PBE run on (110)-oriented CsKTe3 surface (Cmc2_1, No. 36), 20.8 Å thick film finished: γ_surf = 0.1 J/m²
PBE run on HfTiV4H8 (I-4) finished: ΔE_f = -0.3 eV atom⁻¹
PBEsol run on tetragonal HfO2, neutral O vacancy, 24-atom simulation cell finished: maximum atomic displacement in the host lattice = 0.073 angstrom
PBE+D3(BJ) run on CdSn3O4 (Amm2, No. 38), two-dimensional structure, 1L nanosheet (remark: doubtful) finished: E_vac − E_CBM = 3.6 eV
MACE-MPA-0 (machine-learned potential) run on BaScGa8 (C2/m, No. 12) finished: ΔE_f = -0.3 eV atom⁻¹
LDA run on Hf2ZrS3Se3, two-dimensional structure finished: E_vac − E_VBM = 5.9 eV
PBEsol run on (010)-oriented ordered WGe0.5Si1.5 surface (Amm2, No. 38), 4.6 Å thick film finished: mean nearest-neighbour (NN) spacing = 2.551 angstrom, film thickness measured between the outermost atomic centers = 3.083 angstrom, smallest interatomic separation = 2.525 angstrom
PBE0 run on ordered Cd0.5Zn0.5Se0.5Te0.5 (P3m1, No. 156) finished: theoretical energy gap = 1.5 eV
PBEsol run on ordered Mg0.5Zn0.5Ni2O4 (I-4, No. 82) finished: magnetic moment per atom = 0.3 Bohr magnetons per atom
PBE+D3 run on (11-20)-oriented Ga2SbBi surface (R3m, No. 160), 11.2 Å thick film finished: E_vac − E_CBM = 4.1 eV
PBEsol run on (100)-oriented MoP2 surface (C2/m, No. 12), 14.9 Å thick film finished: vacuum work function = 4.7 eV
SevenNet-0 (machine-learned potential) run on ordered CuAl0.5Ga0.5S2 (P-3m1, No. 164), neutral F in an interstitial position, supercell size: 32 atoms, reference: pure elements finished: E_f = -2.5 eV
revPBE run on (11-20)-oriented Sn2CGe surface (R3m, No. 160), 3.9 Å thick film finished: E_vac − E_VBM = 4.4 eV
PBE run on ordered Hg0.4Zn0.6S (Cm, No. 8) finished: theoretical largest energy gap near the Fermi level = 0.358 eV, theoretical energy of the lowest unoccupied state relative to the highest occupied state = 0.358 eV
PBEsol run on ordered InSb0.75P0.25 (P-43m, No. 215) (remark: doubtful) finished: frequency of the highest optical mode at Γ in the computed cell = 269.3 cm⁻¹
LDA run on (001)-oriented Ti2NbN3 surface (I4/mmm, No. 139), 19.2 Å thick film finished: density of states N(E) averaged over approximately E_F ± 0.2 eV = 0.433 states/eV per atom